Calculated properties

* symmetric Σ5 [001] tilt grain boundary on the (310) plane of CsCl-type RuAl containing Co in place of Ru, 1.18 solute atoms per nm²: LDA + Landauer transport (remark: the same calculation in r2SCAN missed its lab check on pure metals' clean boundaries; what a magnetic solute adds depends strongly on the functional; may not be converged) spin-up resistance-area product 4.03 fΩ m², specific resistance of the spin-down channel 4.09 fΩ m²
* OH-terminated amorphous SiO2 (4.1 OH nm⁻²), bis(cyclopentadienyl)dihydridomolybdenum adsorbed, 1.45 nm² cell: transition-state theory on rev-vdW-DF2//r2SCAN+rVV10 (remark: not checked against measurements; one patch of a glass that a learned potential made; the slab has a lower form) Arrhenius activation energy Ea,des for desorption of the intact molecule, T = 250 °C 1.03 eV, decadic logarithm of the molecular desorption rate constant in s⁻¹ at 150 °C 5.0, decadic logarithm of the molecular desorption rate constant in s⁻¹ at 250 °C 7.4, decadic logarithm of the molecular desorption rate constant in s⁻¹ at 350 °C 9.0, decadic logarithm of the molecular desorption rate constant in s⁻¹ at 450 °C 10.1
* wurtzite-type AlN containing O at 6.25% of anion sites and charge-balancing cation vacancies at 2.08% of cation sites, (0001) film at -2% biaxial strain, Al47N45O3 cell: DFT (LDA) (remark: the same calculation in HSE06 missed its lab check) calculated VBM–CBM gap (counting any defect levels) 3.7 eV
* bare α-Al2O3(0001), surface Al atom (bonded to 6 O; 1.3 Å below the surface's top heavy atom; one of 7 alike): r2SCAN on r2SCAN+rVV10 geometries Q_Bader of Al (ground state) 2.52 e, Q_Bader of Al (final state, incl. core-hole charge) 2.98 e
* gas-phase dissociation AlMe(NH2)2 → Al(NH2)2 + CH3: B2GP-PLYP-D3(BJ)//ωB97X-D3(BJ) (remark: not checked against measurements) 0 K bond dissociation energy 3.56 eV
* 4H-silicon carbide, C–F complex (C_i–F_i), 4H polytype, charge -2, spin 1/2, about Cs symmetry, nucleus: Si with 5 C at 1.90 to 1.93 Å, 1.93 Å from the atom with the most spin: r2SCAN on HSE06 geometries (remark: the isotropic part lacks core polarization) isotropic part of the ²⁹Si hyperfine tensor 50.5 MHz, anisotropic ²⁹Si hyperfine constant b (A∥ = a + 2b) -3.40 MHz
* reaction Ir(EtCp)* → Ir* + (EtCp)* on Si-terminated IrSi(011) (axes b < a < c): RPBE//rev-vdW-DF2 (remark: this method puts whole depositions too far uphill) reaction energy at infinite separation of the adsorbed species 1.75 eV
* HfZrO4 (Pc), La on Zr's site, polar orthorhombic phase, Hf and Zr in alternate (001) planes, charge -1, atom: O with 1 Hf at 2.01 Å, 1 Zr at 2.05 Å and 1 La at 2.22 Å, 2.2 Å from the defect: PBEsol ΔSCF on r2SCAN geometries (remark: such values missed their lab check) ΔEB(O 1s) relative to the same site in the perfect lattice -0.38 eV, O 1s BE shift referenced to the mean over O sites in the pristine host -0.61 eV